At the AK13 level, STe₂Zn₃ in #156 (+1% strain applied along the [1-100] axis) shows a directionally averaged hole effective mass (harmonic mean) of 0.431 mₑ. According to PBEsol, S₁₂WY₆ in #148 (-0.8% equibiaxial strain in (0001)) has a directionally averaged hole effective mass (harmonic mean) of 0.581 mₑ, an E(ε) − E(0) of 1.377 meV per atom and an average in-plane stress (σxx + σyy)/2 (tensile > 0) of -1.100 GPa. According to r²SCAN, ordered Sn₀.₈Si₀.₂S₀.₈Se₁.₂ in #156 has a directionally averaged hole effective mass (harmonic mean) of 0.547 mₑ. According to AK13, Cu₆NbTe₈V in #115 has a directionally averaged hole effective mass (harmonic mean) of 0.550 mₑ. According to optPBE-vdW, C11H20N2S3 in P1 (remark: doubtful) has a directionally averaged hole effective mass (harmonic mean) of 5.856 mₑ. At the r²SCAN level, O₈P₂Zn₃ in #2 shows a directionally averaged hole effective mass (harmonic mean) of 1.717 mₑ. According to GAM, GaInS₃ in #169 has a directionally averaged hole effective mass (harmonic mean) of 5.623 mₑ. At the r2SCAN+D3(BJ) level, C7H8O2Te in P-1 (at 4 GPa) (remark: doubtful: two programs disagree under rVV10) shows a directionally averaged hole effective mass (harmonic mean) of 1.335 mₑ. According to PBEsol, Cs₂H₅In in #123 has a directionally averaged hole effective mass (harmonic mean) of 0.666 mₑ, a shear modulus (VRH average) of 12.66 GPa, a Young's modulus E in the Hill approximation of 30.46 GPa, an elastic constant C11 of 34.64 GPa and an elastic constant C12 of 0.31 GPa. At the LDA level, PbMgS2 in Pmmn shows a directionally averaged hole effective mass (harmonic mean) of 0.361 mₑ. According to PBEsol, Cd₅S₃Se₃Zn in #156 (-0.75% equibiaxial strain in (10-10)) has a directionally averaged hole effective mass (harmonic mean) of 0.237 mₑ, an E(ε) − E(0) of 0.857 meV per atom and an average in-plane stress (σxx + σyy)/2 (tensile > 0) of -0.597 GPa. At the PBEsol level, dolomite-type Mg₀.₅Cd₀.₅CO₃ in #148 (remark: doubtful) shows a directionally averaged hole effective mass (harmonic mean) of 2.693 mₑ. According to PBEsol, Pd₂S₆Si in #12 has a directionally averaged hole effective mass (harmonic mean) of 1.103 mₑ. At the PBEsol level, Se₃Sr₂ in #2 (remark: doubtful) shows a directionally averaged hole effective mass (harmonic mean) of 0.927 mₑ. According to r2SCAN+D4, C₁₃H₁₂N₂O₂ in #2 (+1.6% equibiaxial strain in (001)) has a directionally averaged hole effective mass (harmonic mean) of 4.601 mₑ, an E(ε) − E(0) of 0.124 meV per atom and an average in-plane stress (σxx + σyy)/2 (tensile > 0) of 0.115 GPa. At the GLLB-SC level, ordered Rb₁.₅K₀.₅ZnPb in #6 (-0.75% equibiaxial strain in (001)) shows a directionally averaged hole effective mass (harmonic mean) of 1.388 mₑ.